Simulation summary

crystal	space group	system	method	remark	overall reaction energy per atom removed [eV]
bulk CaF2	Fm-3m	etch reaction CaF2(s) + C2H6(g) → CaF(C2H5)(g) + HF(g)	RPBE//r2SCAN+rVV10	only r2SCAN+rVV10 has a lab check's verdict	6.07
GaF3 (01-12) facet at its site of sixfold coordination	-	reaction Ga* + 3 F* + SiBr4(g) → Ga vacancy + GaF2Br(g) + SiFBr3(g) at a top Ga atom (originally bonded to 6 F), 2.01 nm² cell	RPBE//r2SCAN+rVV10	r2SCAN+rVV10 missed its lab check on which materials etch	1.05
bare α-Al2O3(0001)	-	reaction Al* + 3 HCl(g) + DME(g) → Al vacancy holding 3 H + AlCl3(DME)(g) (DME = 1,2-dimethoxyethane) at a top Al atom (originally bonded to 3 O), 1.37 nm² cell	ωB97M-V//r2SCAN+rVV10	not checked against measurements	-2.73
YF3(010) plus one YF3 unit	-	reaction Y* + 3 F* + Al(CH3)3(g) → YF2(CH3)(g) + AlF(CH3)2(g) at the added Y atom (originally bonded to 6 F), 1.66 nm² cell	ωB97M-V//r2SCAN+rVV10	r2SCAN+rVV10 missed its lab check on which materials etch	3.99